Zr3SSe4Te (space group P3m1, no. 156) by HSE06+D3(BJ) (remark: doubtful: the average over energy may be far from the value at the Fermi level itself, and can even change the other way) → near-Fermi-level density of states (DOS, window half-width ≈ 0.4 eV) 0.112 states/eV per atom
Ti4CuGa5 (space group P4/m, no. 83) by HSE (remark: doubtful: it includes the strain energy of another functional's geometry) → heat of formation -0.46 eV per atom
Fe2PdNi (space group I4/mmm), (100) surface, 3.6 Å film by GGA-PBEsol → nearest-neighbor distance averaged over all atoms 2.451 Å, film thickness (nucleus to nucleus) 2.420 Å, separation of the closest pair of atoms 2.435 Å
NiAgCu2Al6 (010) surface (space group Cm, no. 8), 6.2-Å-thick slab by DFT-LDA → calculated band gap 0.00 eV
Ta5Cu4Ge4 (space group P-1, no. 2), Zr substitutional on Ta (11-fold site), 1 of 10 replaced by r²SCAN+SOC → near-Fermi-level density of states (DOS, window half-width ≈ 0.4 eV) 0.294 states/eV per atom
V2MoCr (space group P4/mmm, no. 123) by GGA-PBEsol → near-Fermi-level density of states (DOS, window half-width ≈ 0.2 eV) 0.783 states/eV per atom, mean carrier speed at the Fermi energy 5.081 10⁵ m/s
V3WMo4 (space group P4/mmm, no. 123), neutral missing vanadium atom (site 2 of 3), relative to the pure elements, supercell of 32 atoms by r²SCAN+SOC → energy of formation 4.10 eV
Ti8CN4 (space group R-3m), Mn substituting for Ti (3-fold site), 1 in 16 by GGA-PBEsol → near-Fermi-level density of states (DOS, window half-width ≈ 0.4 eV) 0.566 states/eV per atom, spin polarisation of the electronic states near the Fermi level -0.51 %, net spin magnetization integrated over the cell 2.054 Bohr magnetons, maximum local spin moment 2.072 Bohr magnetons
LaCuZnGa2 (space group I-4m2, no. 119), Co substitutional on Cu, 1 of 5 replaced by r²SCAN → ΔE_sub 0.41 eV
Te2As2S (space group P-1, no. 2) by HSE06+D3(BJ) → calculated minimum direct energy gap 0.545 eV
GaAl3N2P2 (space group P3m1), (11-20) surface, 8.7 Å film by HSE → calculated minimum direct energy gap 1.876 eV
LiIO3 (space group P3), Co substituting for Li, 1 in 6 by r²SCAN+rVV10 → net spin magnetization integrated over the cell 2 Bohr magnetons, maximum local spin moment 1.961 Bohr magnetons